| Formula | Space group | Functional | Remark | Result |
|---|---|---|---|---|
| 3R-CuRhO2 | - | r2SCAN+U | - | Wulff shape elongation 1.4; flatness of the equilibrium crystal habit 1; Wulff area ratio A_{hkl}/A_total for the dominant form 74 %; mean specific surface energy of the Wulff polyhedron 1.32 J m⁻²; formation energy at a particle size of 5 nm -0.749 eV per atom; sphericity Ψ of the equilibrium particle shape 0.88 |
| La4O | Pm-3m | r2SCAN+rVV10 | with most of the surface rearranged | Wulff shape elongation 1; flatness of the equilibrium crystal habit 1; Wulff area ratio A_{hkl}/A_total for the dominant form 45 %; mean specific surface energy of the Wulff polyhedron 0.885 J m⁻²; formation energy at a particle size of 5 nm -1.041 eV per atom; sphericity Ψ of the equilibrium particle shape 0.95 |
| Sc12C5N | C2/m | r²SCAN | - | Wulff shape elongation 1; flatness of the equilibrium crystal habit 1.25; Wulff area ratio A_{hkl}/A_total for the dominant form 34 %; mean specific surface energy of the Wulff polyhedron 1.339 J m⁻²; formation energy at a particle size of 5 nm -0.515 eV per atom; sphericity Ψ of the equilibrium particle shape 0.89 |
| NiIr3B3 | R-3 | r2SCAN+rVV10 | - | Wulff shape elongation 1; flatness of the equilibrium crystal habit 1.17; Wulff area ratio A_{hkl}/A_total for the dominant form 34 %; mean specific surface energy of the Wulff polyhedron 2.224 J m⁻²; formation energy at a particle size of 5 nm -0.010 eV per atom; sphericity Ψ of the equilibrium particle shape 0.95 |
| Cr3Rh7 | C2/m | r²SCAN | - | Wulff shape elongation 1.01; flatness of the equilibrium crystal habit 1.013; mean specific surface energy of the Wulff polyhedron 2.30 J m⁻²; formation energy at a particle size of 5 nm 0.108 eV per atom; sphericity Ψ of the equilibrium particle shape 0.93 |
| breyite (CaSiO3) | P-1 | r²SCAN | - | Wulff shape elongation 1.25; flatness of the equilibrium crystal habit 1.5; Wulff area ratio A_{hkl}/A_total for the dominant form 44 %; mean specific surface energy of the Wulff polyhedron 0.68 J m⁻²; formation energy at a particle size of 5 nm -3.184 eV per atom; sphericity Ψ of the equilibrium particle shape 0.795 |
| BaCa2Pd | Cmcm | r2SCAN+rVV10 | - | Wulff shape elongation 1.23; flatness of the equilibrium crystal habit 1.098; Wulff area ratio A_{hkl}/A_total for the dominant form 22 %; mean specific surface energy of the Wulff polyhedron 0.55 J m⁻²; formation energy at a particle size of 5 nm -0.196 eV per atom; sphericity Ψ of the equilibrium particle shape 0.95 |
| La4CoGa | C2/c | r2SCAN+rVV10 | with most of the surface rearranged | Wulff shape elongation 1.07; flatness of the equilibrium crystal habit 1.002; Wulff area ratio A_{hkl}/A_total for the dominant form 14 %; mean specific surface energy of the Wulff polyhedron 0.91 J m⁻²; formation energy at a particle size of 5 nm -0.017 eV per atom; sphericity Ψ of the equilibrium particle shape 0.96 |
| Pd5S2 | C2/c | r2SCAN+rVV10 | - | Wulff shape elongation 1.09; flatness of the equilibrium crystal habit 1.133; Wulff area ratio A_{hkl}/A_total for the dominant form 19 %; mean specific surface energy of the Wulff polyhedron 1.02 J m⁻²; formation energy at a particle size of 5 nm -0.131 eV per atom; sphericity Ψ of the equilibrium particle shape 0.95 |
| Zr3Ge2 | P4/mbm | r2SCAN+rVV10 | - | Wulff shape elongation 1; flatness of the equilibrium crystal habit 1; Wulff area ratio A_{hkl}/A_total for the dominant form 42 %; mean specific surface energy of the Wulff polyhedron 2.08 J m⁻²; formation energy at a particle size of 5 nm -0.609 eV per atom; sphericity Ψ of the equilibrium particle shape 0.96 |
| Bi2Ge3Te6 | R3m | r2SCAN+rVV10 | - | Wulff shape elongation 1; flatness of the equilibrium crystal habit 2.49; Wulff area ratio A_{hkl}/A_total for the dominant form 54 %; mean specific surface energy of the Wulff polyhedron 0.29 J m⁻²; formation energy at a particle size of 5 nm -0.029 eV per atom; sphericity Ψ of the equilibrium particle shape 0.78 |
| HgBeTe2 | I-42d | r2SCAN+rVV10 | - | Wulff shape elongation 1; flatness of the equilibrium crystal habit 1.02; Wulff area ratio A_{hkl}/A_total for the dominant form 65 %; mean specific surface energy of the Wulff polyhedron 0.388 J m⁻²; formation energy at a particle size of 5 nm -0.209 eV per atom; sphericity Ψ of the equilibrium particle shape 0.90 |
| Mn2TiSe6 | P-3m1 | r2SCAN+rVV10 | - | Wulff shape elongation 1; flatness of the equilibrium crystal habit 3.53; Wulff area ratio A_{hkl}/A_total for the dominant form 60 %; mean specific surface energy of the Wulff polyhedron 0.36 J m⁻²; formation energy at a particle size of 5 nm -0.807 eV per atom; sphericity Ψ of the equilibrium particle shape 0.71 |
| Ba2N | R-3m | r2SCAN+rVV10 | - | Wulff shape elongation 1; flatness of the equilibrium crystal habit 1.01; mean specific surface energy of the Wulff polyhedron 0.35 J m⁻²; formation energy at a particle size of 5 nm -0.536 eV per atom |
| Hf5Te4 | I4/m | r2SCAN+rVV10 | - | Wulff shape elongation 1.63; flatness of the equilibrium crystal habit 1; Wulff area ratio A_{hkl}/A_total for the dominant form 63 %; mean specific surface energy of the Wulff polyhedron 0.92 J m⁻²; formation energy at a particle size of 5 nm -0.557 eV per atom; sphericity Ψ of the equilibrium particle shape 0.87 |
| Ti4GaN2 | Cmcm | r²SCAN | - | Wulff shape elongation 1.12; flatness of the equilibrium crystal habit 1.03; Wulff area ratio A_{hkl}/A_total for the dominant form 47 %; mean specific surface energy of the Wulff polyhedron 2.034 J m⁻²; formation energy at a particle size of 5 nm -1.167 eV per atom; sphericity Ψ of the equilibrium particle shape 0.90 |